DFT results

compound	symmetry	case	method	remark	result	observed
LaMn2Ge2	I4/mmm	(001)-plane biaxial strain: -4.5%, cell clamped out of plane	PBE	-	total magnetic moment per atom 0.7 μ_B/atom	unstrained LaMn2Ge2 (ThCr2Si2 type, I4/mmm): saturation moment per atom = 0.6 μB (powder, 4.2 K, at 20 kOe, Faraday method)
half-Heusler HfPtGe	F-43m	-	GLLB-SC	-	electron effective mass m* 0.81 m_0	-
SnGe3SSe3	R3m	-	r2SCAN	doubtful: it includes the strain energy of another functional's geometry	E_f -0.2 eV/atom	-
Ta2WMo2C5	P3m1	-	PET-OMAD-S (machine-learned potential)	-	Hill shear modulus 186.0 GPa; Hill-averaged Young's modulus 465.2 GPa; elastic constant C11 529.0 GPa; elastic constant C12 171.3 GPa; elastic constant C13 178.8 GPa; elastic constant C33 702.4 GPa	-